Computed values

formula & functional & remark & result \\
\hline
P-3m1 MgBe2N2(0001)/I-42d CuInSe2(103) interface & r2SCAN+rVV10 & - & work of separation W_sep 0.481 J/m^2; shortest nearest-neighbour distance across the interface 1.97 Å; interface dipole -0.600 eV \\
P63/mmc V2GaC(0001)/P63/mmc Hf(0001) interface & r2SCAN+rVV10 & - & work of separation W_sep 4.73 J/m^2; shortest nearest-neighbour distance across the interface 2.59 Å; Φ(V2GaC) − Φ(Hf) 0.376 eV \\
P4/mbm Mo3B2(110)/P42/nmc HfO2(100) interface, fit 2 & r2SCAN+rVV10 & this method failed a lab check: work of separation & work of separation W_sep 2.14 J/m^2 \\
R-3 MgTiO3(0001) on P-3m1 Ge2Sb2Te5(0001) & r2SCAN+rVV10 & - & work of separation W_sep 0.412 J/m^2; shortest nearest-neighbour distance across the interface 2.91 Å; interface dipole -0.765 eV \\